{"compound": "CoPt2Cu (100) surface", "space_group": "I4/mmm", "system": "d_slab = 5.7 Å", "method": "GGA-PBEsol", "density of states within about 0.2 eV of the Fermi level [states/eV per atom]": 1.457, "spin polarisation near the Fermi level [%]": -58.29, "largest spin moment on one atom [μB]": 2.034}